DFT results

With r2SCAN meta-GGA, we obtain for the neutral tantalum vacancy (site 2 of 2) in TaNbP$_{2}$ in C2 (36-atom simulation cell) an average outward relaxation of the first-neighbor shell around the defect of -0.015 angstrom and a maximum host-atom displacement of 0.071 angstrom.

With HSE06 hybrid DFT, we obtain for the (001) surface of ScIrO4 in P21/c (3.5 Å film) a computed minimum direct energy gap of 1.845 eV.

With optB88-vdW, we obtain for a (110) surface slab of Sr$_{4}$ZnIn (ca. 8 Å thick) a work function φ of 2.9 eV.

Calculations on an indium-for-molybdenum substitution (site 2 of 2) in VMo$_{2}$TaS$_{8}$ in Pmm2 (1 out of 4) with r2SCAN+rVV10 yield a D(E) averaged from about 0.4 eV below to about 0.4 eV above E$_{F}$ of 0.460 states/eV per atom.

With r2SCAN meta-GGA, we obtain for a gold-for-palladium substitution in Ba$_{4}$PdCuZn$_{2}$ in P$\bar{6}$m2 (1 out of 4) a lattice parameter a of 4.551 angstrom, a unit cell dimension c of 17.13 angstrom, a ⟨d$_{NN}$⟩ (dopant site, 3-fold coordination) of 2.687 angstrom and a volumetric strain based on volume per atom of 0.353 %.

With DFT (PBEsol), we obtain for Zr substituting for Ta in TaNbMo2 in P4/mmm (1 in 8) a substitutional energy of 0.5 eV.

Calculations on the (1 0 0) surface of Cs$_{3}$ReO$_{4}$ in I$\bar{4}$2m (film 10.1 angstroms in thickness) with MACE-MPA-0 (machine-learned potential) yield a surface energy of 0.3 J/m^2.

Calculations on the (10$\bar{1}$1) surface of Pt$_{4}$Cu in R$\bar{3}$m (film 7.1 angstroms in thickness) with r2SCAN meta-GGA yield a surface energy of 2.0 J/m^2.

With r2SCAN meta-GGA, we obtain for the (1 1 0) surface of Nb$_{5}$Mo$_{4}$ in I4/mmm (film 13.6 angstroms in thickness) a work function φ of 4.5 eV.

With BLYP, we obtain for an indium-for-cadmium substitution (site 2 of 3) in CdZnTe$_{2}$ in C2 (1 out of 9) (remark: doubtful: it includes the strain energy of another functional's geometry) a substitutional energy of 0.7 eV.

With rev-vdW-DF2, we obtain for the neutral rhenium vacancy in CoRe$_{2}$O$_{8}$ in P$\bar{3}$ (33-atom simulation cell) a D(E) averaged from about 0.4 eV below to about 0.4 eV above E$_{F}$ of 0.259 states/eV per atom, a spin polarization ratio near the Fermi energy of -61.01 %, a M$_{tot}$ per cell of 9.998 μB and a maximum atom-resolved spin moment of 2.539 μB.

Calculations on a neutral iron antisite on the gallium site in Fe$_{3}$Ga in Pm$\bar{3}$n (supercell of 32 atoms, under gallium-rich conditions) with DFT (PBEsol) yield a ΔE$_{f}$ of 0.7 eV.

With MACE-MPA-0 (machine-learned potential), we obtain for a neutral Ru interstitial in Ru5Al6 in C2/m (33-atom cell, Al-rich) a ΔE$_{f}$ of 0.0 eV.

With MACE-MPA-0 (machine-learned potential), we obtain for a neutral calcium antisite on the silver site (9-fold site) in Ca$_{5}$Ag$_{3}$ in Fmmm (supercell of 32 atoms, under silver-rich conditions) a ΔE$_{f}$ of 2.4 eV.

With r2SCAN meta-GGA, we obtain for the (0 1 0) surface of CrAs$_{2}$ in Cmc2$_{1}$ (film 11.3 angstroms in thickness) a work function φ of 5.0 eV.

Calculations on the neutral yttrium self-interstitial in Y$_{2}$LuScO$_{6}$ in P$\bar{6}$m2 (30-atom simulation cell) with DD-RSH-CAM (remark: doubtful: the moment doesn't fit the electron count, so bands are partly filled on this k-mesh) yield a computed largest energy gap near the Fermi level of 3.655 eV, a computed electronic gap between occupied and empty levels of 0.000 eV, a M$_{tot}$ per cell of 0.500 μB and a maximum atom-resolved spin moment of 0.101 μB.

Calculations on a neutral magnesium antisite on the germanium site in MgAg$_{2}$GeTe$_{4}$ in I$\bar{4}$2m (32-atom simulation cell) with DFT (PBEsol) yield a computed largest energy gap near the Fermi level of 0.332 eV and a computed electronic gap between occupied and empty levels of 0.000 eV.

Calculations on RbSr$_{2}$BiO$_{5}$ in Immm with MACE-MPA-0 (machine-learned potential) yield an E$_{form}$ of -2.1 eV per atom.

Calculations on Hf$_{5}$TiMo$_{2}$N$_{8}$ in P2/m with PET-OMat-S (machine-learned potential) yield an E$_{form}$ of -1.4 eV per atom.

With PET-MAD-S 1.6 (machine-learned potential), we obtain for Ta$_{5}$NbCd$_{4}$ in Cmmm an atomic volume of 19 Å³/atom.

Calculations on the (10$\bar{1}$0) surface of Ni$_{2}$CuIn$_{2}$ in P$\bar{3}$m1 (film 3.6 angstroms in thickness) with r2SCAN meta-GGA (remark: doubtful) yield a D(E) averaged from about 0.2 eV below to about 0.2 eV above E$_{F}$ of 0.840 states/eV per atom.

Calculations on a neutral zinc antisite on the cadmium site (site 1 of 2) in Cd$_{3}$ZnO$_{4}$ in Cmmm (32-atom simulation cell, with respect to the elemental phases) with HSE06 hybrid DFT (remark: doubtful: it includes the strain energy of another functional's geometry) yield a ΔE$_{f}$ of -0.6 eV.

With PET-OMat-S (machine-learned potential), we obtain for AuAg8 in I4/mmm an atomic volume of 18 Å³/atom.

With r2SCAN meta-GGA, we obtain for a lead-for-tantalum substitution in 2H-TaS$_{2}$ (1 out of 8) (remark: doubtful: the cells may differ in a second way, such as a distortion that only some of them made, so their differences needn't come from the stated change) a D(E) averaged from about 0.4 eV below to about 0.4 eV above E$_{F}$ of 0.518 states/eV per atom.